{"compound": "Y6P5", "space_group": "C2/m", "method": "r²SCAN+rVV10", "net magnetic moment μ [Bohr magnetons per atom]": 0.00}
{"compound": "TiAl2", "space_group": "Cmmm", "method": "r2SCAN", "net magnetic moment μ [Bohr magnetons per atom]": 0.00}
{"compound": "BaCaTi2O6", "space_group": "I4mm", "method": "r²SCANh", "net magnetic moment μ [Bohr magnetons per atom]": 0.00}
{"compound": "Y2IrGe", "space_group": "P2_1/m", "method": "r2SCAN", "net magnetic moment μ [Bohr magnetons per atom]": 0.00}
{"compound": "AsN9", "space_group": "P2_1/c", "method": "HSE06+D3", "net magnetic moment μ [Bohr magnetons per atom]": 0.00}
{"compound": "ZrTa5C5", "space_group": "C2/m", "method": "PBEsol", "net magnetic moment μ [Bohr magnetons per atom]": 0.00}
{"compound": "TiS2", "space_group": "R-3m", "method": "rev-vdW-DF2", "net magnetic moment μ [Bohr magnetons per atom]": 0.00}
{"compound": "Ca2GaSnN", "space_group": "P4/mmm", "method": "HSE06", "net magnetic moment μ [Bohr magnetons per atom]": 0.00}
{"compound": "Ho4MgS7", "space_group": "Cm", "method": "r²SCAN+rVV10", "remark": "4f moments left out", "net magnetic moment μ [Bohr magnetons per atom]": 0.00}
{"compound": "Bi5Nb3O15", "space_group": "Pnc2", "method": "HSE06+D3", "net magnetic moment μ [Bohr magnetons per atom]": 0.00}
{"compound": "CuGeAsTe", "space_group": "R3m", "method": "HSE06", "net magnetic moment μ [Bohr magnetons per atom]": 0.00}
{"compound": "La2SbS5", "space_group": "Pbam", "method": "r2SCAN", "net magnetic moment μ [Bohr magnetons per atom]": 0.00}